We ran HSE06 on a neutral C vacancy (next to 2 Mo, 1 Nb and 3 Ti) in Ti4NbMo3C4 (R3m) (24-atom cell, from the pure elements) (remark: doubtful: it includes the strain energy of another functional's geometry) and found that its defect formation energy is 2.09 eV. When Nb8MoRh7 (Fmmm) (near configuration) is calculated with r2SCAN (remark: doubtful), the interaction energy of the pair (negative for attraction) is -0.219 eV.